{"formula": "amorphous SiO2 with 4.1 × 10¹⁴ F atoms/cm²", "case": "inhibitor layer of aniline (bound by aniline + F* → C6H6N* + HF), 1.45 nm² cell", "xc": "ωB97M-V//r2SCAN+rVV10", "remark": "r2SCAN+rVV10 missed its lab check on layers' densities and losses; one patch of a glass that a learned potential made; the full layer is unfavourable at 200 °C and 100 Pa; the slab has a lower form; this layer may not form", "reaction energy per added molecule (from 2.8 to 3.4 per nm²) [eV]": 0.36, "reaction energy per added molecule (from 3.4 to 4.1 per nm²) [eV]": 0.91}
{"formula": "monoclinic (P21/c) HfO2 with Gd on 3.12% of the cation sites, Sc on 3.12% of the cation sites and compensating vacancies on 1.56% of the O sites", "case": "stress-free, one quasi-random Hf30GdScO63 cell", "xc": "HSE06 hybrid DFT", "remark": "not checked against measurements; 4f levels left out", "calculated band gap (counting any defect levels) [eV]": 5.3}
{"formula": "Cu substituting for Si at the coincidence interface of Si-terminated CoSi2(111) with β-Si3N4(0001)", "case": "most stable site, one solute atom per 0.49 nm², matched at 4:1 surface cells, rotated by 0°, Si3N4 strained by -1.2% and -1.2%", "xc": "r2SCAN meta-GGA", "remark": "an idealized interface, with no sites tried inside the Si3N4", "shortest Cu-Si distance from the solute [Å]": 2.30, "shortest Cu-Co distance from the solute [Å]": 2.37, "Bader charge of the Cu solute [e]": -0.01, "Voronoi volume of the Cu solute [Å³]": 13.5}
{"formula": "c-In2O3", "case": "complex of an O-site vacancy and C incorporated on the O sublattice, charge 0, C1 symmetry, local vibrational mode: the only one found about its light atoms", "xc": "RPBE at r2SCAN's lattice", "remark": "its lab check passed, but had no case like this; the defect has a further local mode, which wasn't calculated", "harmonic wavenumber [cm-1]": 744}